DFT results

Formula	Symmetry	Theory	Result
Ba₂Pt	#166	r²SCAN	density 5.66 g/cm^3; energy of cohesion 3.97 eV atom⁻¹; Fermi-level density of states 0.46 per eV per atom
RbCd(CO₃)F	#188	r²SCAN	r2SCAN electronic dielectric constant 2.56